Computed values

InTe in P63/mmc / AMSET without the carriers' screening of phonons (r2SCAN's bands fitted to HSE06's, with spin-orbit coupling) / ratio of POP to total scattering rate for holes in the pristine crystal at T = 300 K 93 % / ratio of the maximum p-type power factor along the best axis to the worst-axis power factor at the same carrier concentration (AMSET, 300 K) 5.3 / peak thermoelectric power factor (PF) for holes along the most favorable axis calculated with AMSET at 300 K 13.5 μW/(cm K²) / AMSET electrical conductivity at 300 K for a hole concentration of 10¹⁹ cm⁻³ 176 S/cm / μ$_{h}$ (p = 10¹⁹ cm⁻³, 300 K, AMSET) 110 cm2/V·s
GaCd$_{2}$CuTe$_{4}$ in #121 / AMSET without the carriers' screening of phonons (r2SCAN's bands fitted to HSE06's, with spin-orbit coupling) / ratio of POP to total scattering rate for holes in the pristine crystal at T = 300 K 95 % / ratio of the maximum p-type power factor along the best axis to the worst-axis power factor at the same carrier concentration (AMSET, 300 K) 1.1 / peak thermoelectric power factor (PF) for holes along the most favorable axis calculated with AMSET at 300 K 11.5 μW/(cm K²) / AMSET electrical conductivity at 300 K for a hole concentration of 10¹⁹ cm⁻³ 102 S/cm / μ$_{h}$ (p = 10¹⁹ cm⁻³, 300 K, AMSET) 64 cm2/V·s
SnCd$_{2}$GeP$_{4}$ in #82 / AMSET without the carriers' screening of phonons (r2SCAN's bands fitted to HSE06's, with spin-orbit coupling) / ratio of POP to total scattering rate for holes in the pristine crystal at T = 300 K 93 % / ratio of the maximum p-type power factor along the best axis to the worst-axis power factor at the same carrier concentration (AMSET, 300 K) 1.1 / peak thermoelectric power factor (PF) for holes along the most favorable axis calculated with AMSET at 300 K 18.3 μW/(cm K²) / AMSET electrical conductivity at 300 K for a hole concentration of 10¹⁹ cm⁻³ 159 S/cm / μ$_{h}$ (p = 10¹⁹ cm⁻³, 300 K, AMSET) 99 cm2/V·s
SnNiTh in #216 / AMSET without the carriers' screening of phonons (r2SCAN's bands fitted to HSE06's, with spin-orbit coupling) / ratio of POP to total scattering rate for holes in the pristine crystal at T = 300 K 87 % / ratio of the maximum p-type power factor along the best axis to the worst-axis power factor at the same carrier concentration (AMSET, 300 K) 1.0 / peak thermoelectric power factor (PF) for holes along the most favorable axis calculated with AMSET at 300 K 67.4 μW/(cm K²) / AMSET electrical conductivity at 300 K for a hole concentration of 10¹⁹ cm⁻³ 1048 S/cm / μ$_{h}$ (p = 10¹⁹ cm⁻³, 300 K, AMSET) 652 cm2/V·s
Cd$_{2}$HgS$_{3}$ in #9 / AMSET without the carriers' screening of phonons (r2SCAN's bands fitted to HSE06's, with spin-orbit coupling) / ratio of POP to total scattering rate for holes in the pristine crystal at T = 300 K 90 % / ratio of the maximum p-type power factor along the best axis to the worst-axis power factor at the same carrier concentration (AMSET, 300 K) 1.0 / peak thermoelectric power factor (PF) for holes along the most favorable axis calculated with AMSET at 300 K 9.4 μW/(cm K²) / AMSET electrical conductivity at 300 K for a hole concentration of 10¹⁹ cm⁻³ 21 S/cm / μ$_{h}$ (p = 10¹⁹ cm⁻³, 300 K, AMSET) 13 cm2/V·s
TiLi$_{2}$SiO$_{5}$ in #129 / AMSET without the carriers' screening of phonons (r2SCAN's bands fitted to HSE06's, with spin-orbit coupling) / ratio of POP to total scattering rate for holes in the pristine crystal at T = 300 K 100 % / ratio of the maximum p-type power factor along the best axis to the worst-axis power factor at the same carrier concentration (AMSET, 300 K) 2.6 / peak thermoelectric power factor (PF) for holes along the most favorable axis calculated with AMSET at 300 K 0.8 μW/(cm K²) / AMSET electrical conductivity at 300 K for a hole concentration of 10¹⁹ cm⁻³ 4 S/cm / μ$_{h}$ (p = 10¹⁹ cm⁻³, 300 K, AMSET) 3 cm2/V·s
MgGeSb2 in I-42d / AMSET without the carriers' screening of phonons (r2SCAN's bands fitted to HSE06's, with spin-orbit coupling) / ratio of POP to total scattering rate for holes in the pristine crystal at T = 300 K 92 % / ratio of the maximum p-type power factor along the best axis to the worst-axis power factor at the same carrier concentration (AMSET, 300 K) 1.4 / peak thermoelectric power factor (PF) for holes along the most favorable axis calculated with AMSET at 300 K 18.0 μW/(cm K²) / AMSET electrical conductivity at 300 K for a hole concentration of 10¹⁹ cm⁻³ 350 S/cm / μ$_{h}$ (p = 10¹⁹ cm⁻³, 300 K, AMSET) 219 cm2/V·s
olivine-type MgCaGeO$_{4}$ / AMSET without the carriers' screening of phonons (r2SCAN's bands fitted to HSE06's, with spin-orbit coupling) / ratio of POP to total scattering rate for holes in the pristine crystal at T = 300 K 92 % / ratio of the maximum p-type power factor along the best axis to the worst-axis power factor at the same carrier concentration (AMSET, 300 K) 1.5 / peak thermoelectric power factor (PF) for holes along the most favorable axis calculated with AMSET at 300 K 2.7 μW/(cm K²) / AMSET electrical conductivity at 300 K for a hole concentration of 10¹⁹ cm⁻³ 3 S/cm / μ$_{h}$ (p = 10¹⁹ cm⁻³, 300 K, AMSET) 2 cm2/V·s
Al$_{4}$GeSb$_{2}$Te in #121 / AMSET without the carriers' screening of phonons (r2SCAN's bands fitted to HSE06's, with spin-orbit coupling) / ratio of POP to total scattering rate for holes in the pristine crystal at T = 300 K 83 % / ratio of the maximum p-type power factor along the best axis to the worst-axis power factor at the same carrier concentration (AMSET, 300 K) 1.0 / peak thermoelectric power factor (PF) for holes along the most favorable axis calculated with AMSET at 300 K 15.7 μW/(cm K²) / AMSET electrical conductivity at 300 K for a hole concentration of 10¹⁹ cm⁻³ 179 S/cm / μ$_{h}$ (p = 10¹⁹ cm⁻³, 300 K, AMSET) 112 cm2/V·s
CdCu$_{2}$O$_{4}$ in #88 / AMSET without the carriers' screening of phonons (r2SCAN's bands fitted to HSE06's, with spin-orbit coupling) / ratio of POP to total scattering rate for holes in the pristine crystal at T = 300 K 99 % / ratio of the maximum p-type power factor along the best axis to the worst-axis power factor at the same carrier concentration (AMSET, 300 K) 2.2 / peak thermoelectric power factor (PF) for holes along the most favorable axis calculated with AMSET at 300 K 9.4 μW/(cm K²) / AMSET electrical conductivity at 300 K for a hole concentration of 10¹⁹ cm⁻³ 7 S/cm / μ$_{h}$ (p = 10¹⁹ cm⁻³, 300 K, AMSET) 5 cm2/V·s
AgZn2InTe4 in I-42m / AMSET without the carriers' screening of phonons (r2SCAN's bands fitted to HSE06's, with spin-orbit coupling) / ratio of POP to total scattering rate for holes in the pristine crystal at T = 300 K 96 % / ratio of the maximum p-type power factor along the best axis to the worst-axis power factor at the same carrier concentration (AMSET, 300 K) 1.0 / peak thermoelectric power factor (PF) for holes along the most favorable axis calculated with AMSET at 300 K 10.0 μW/(cm K²) / AMSET electrical conductivity at 300 K for a hole concentration of 10¹⁹ cm⁻³ 94 S/cm / μ$_{h}$ (p = 10¹⁹ cm⁻³, 300 K, AMSET) 59 cm2/V·s
AlSe in #194 / AMSET without the carriers' screening of phonons (r2SCAN's bands fitted to HSE06's, with spin-orbit coupling) / ratio of POP to total scattering rate for holes in the pristine crystal at T = 300 K 71 % / ratio of the maximum p-type power factor along the best axis to the worst-axis power factor at the same carrier concentration (AMSET, 300 K) 7.2 / peak thermoelectric power factor (PF) for holes along the most favorable axis calculated with AMSET at 300 K 13.4 μW/(cm K²) / AMSET electrical conductivity at 300 K for a hole concentration of 10¹⁹ cm⁻³ 57 S/cm / μ$_{h}$ (p = 10¹⁹ cm⁻³, 300 K, AMSET) 35 cm2/V·s
AgCuCdSiSe4 in I-4 / AMSET without the carriers' screening of phonons (r2SCAN's bands fitted to HSE06's, with spin-orbit coupling) / ratio of POP to total scattering rate for holes in the pristine crystal at T = 300 K 97 % / ratio of the maximum p-type power factor along the best axis to the worst-axis power factor at the same carrier concentration (AMSET, 300 K) 1.3 / peak thermoelectric power factor (PF) for holes along the most favorable axis calculated with AMSET at 300 K 9.3 μW/(cm K²) / AMSET electrical conductivity at 300 K for a hole concentration of 10¹⁹ cm⁻³ 43 S/cm / μ$_{h}$ (p = 10¹⁹ cm⁻³, 300 K, AMSET) 27 cm2/V·s
Zn$_{2}$MgSe$_{3}$ in #9 / AMSET (r2SCAN's bands fitted to HSE06's, with spin-orbit coupling) / ratio of POP to total scattering rate for holes in the pristine crystal at T = 300 K 94 % / ratio of the maximum p-type power factor along the best axis to the worst-axis power factor at the same carrier concentration (AMSET, 300 K) 1.1 / peak thermoelectric power factor (PF) for holes along the most favorable axis calculated with AMSET at 300 K 16.0 μW/(cm K²) / AMSET electrical conductivity at 300 K for a hole concentration of 10¹⁹ cm⁻³ 49 S/cm / μ$_{h}$ (p = 10¹⁹ cm⁻³, 300 K, AMSET) 30 cm2/V·s
chalcopyrite InAgTe$_{2}$ / AMSET without the carriers' screening of phonons (r2SCAN's bands fitted to HSE06's, with spin-orbit coupling) / ratio of POP to total scattering rate for holes in the pristine crystal at T = 300 K 93 % / ratio of the maximum p-type power factor along the best axis to the worst-axis power factor at the same carrier concentration (AMSET, 300 K) 1.1 / peak thermoelectric power factor (PF) for holes along the most favorable axis calculated with AMSET at 300 K 10.5 μW/(cm K²) / AMSET electrical conductivity at 300 K for a hole concentration of 10¹⁹ cm⁻³ 110 S/cm / μ$_{h}$ (p = 10¹⁹ cm⁻³, 300 K, AMSET) 69 cm2/V·s
CuLiO in #139 / AMSET without the carriers' screening of phonons (r2SCAN's bands fitted to HSE06's, with spin-orbit coupling) / ratio of POP to total scattering rate for holes in the pristine crystal at T = 300 K 99 % / ratio of the maximum p-type power factor along the best axis to the worst-axis power factor at the same carrier concentration (AMSET, 300 K) 1.3 / peak thermoelectric power factor (PF) for holes along the most favorable axis calculated with AMSET at 300 K 3.8 μW/(cm K²) / AMSET electrical conductivity at 300 K for a hole concentration of 10¹⁹ cm⁻³ 16 S/cm / μ$_{h}$ (p = 10¹⁹ cm⁻³, 300 K, AMSET) 10 cm2/V·s
ZrCe$_{4}$Ba$_{5}$O$_{15}$ in #12 / AMSET (r2SCAN's bands fitted to HSE06's, with spin-orbit coupling) / ratio of POP to total scattering rate for holes in the pristine crystal at T = 300 K 99 % / ratio of the maximum p-type power factor along the best axis to the worst-axis power factor at the same carrier concentration (AMSET, 300 K) 5.8 / peak thermoelectric power factor (PF) for holes along the most favorable axis calculated with AMSET at 300 K 8.3 μW/(cm K²) / AMSET electrical conductivity at 300 K for a hole concentration of 10¹⁹ cm⁻³ 6 S/cm / μ$_{h}$ (p = 10¹⁹ cm⁻³, 300 K, AMSET) 4 cm2/V·s
Ni$_{3}$Nb$_{2}$Se$_{8}$ in #55 / AMSET without the carriers' screening of phonons (r2SCAN's bands fitted to HSE06's, with spin-orbit coupling) / ratio of POP to total scattering rate for holes in the pristine crystal at T = 300 K 85 % / ratio of the maximum p-type power factor along the best axis to the worst-axis power factor at the same carrier concentration (AMSET, 300 K) 1.8 / peak thermoelectric power factor (PF) for holes along the most favorable axis calculated with AMSET at 300 K 41.3 μW/(cm K²) / AMSET electrical conductivity at 300 K for a hole concentration of 10¹⁹ cm⁻³ 102 S/cm / μ$_{h}$ (p = 10¹⁹ cm⁻³, 300 K, AMSET) 64 cm2/V·s
AgHg2AlTe4 in I-42m / AMSET without the carriers' screening of phonons (r2SCAN's bands fitted to HSE06's, with spin-orbit coupling) / ratio of POP to total scattering rate for holes in the pristine crystal at T = 300 K 96 % / ratio of the maximum p-type power factor along the best axis to the worst-axis power factor at the same carrier concentration (AMSET, 300 K) 1.0 / peak thermoelectric power factor (PF) for holes along the most favorable axis calculated with AMSET at 300 K 7.0 μW/(cm K²) / AMSET electrical conductivity at 300 K for a hole concentration of 10¹⁹ cm⁻³ 52 S/cm / μ$_{h}$ (p = 10¹⁹ cm⁻³, 300 K, AMSET) 33 cm2/V·s
rhombohedral Bi2Te3 in R-3m, temperature: 300, bands: hse06, carriers: holes, doping: 19 / AMSET without the carriers' screening of phonons (r2SCAN's bands fitted to HSE06's, with spin-orbit coupling) / ratio of POP to total scattering rate for holes in the pristine crystal at T = 300 K 85 % / 1/τ$_{POP}$ (holes, pure crystal, 300 K) 50.6 per ps / AMSET electrical conductivity at 300 K for a hole concentration of 10¹⁹ cm⁻³ 215 S/cm / Seebeck coefficient calculated with AMSET at 300 K and a hole concentration of 10¹⁹ cm⁻³ 220 μV K⁻¹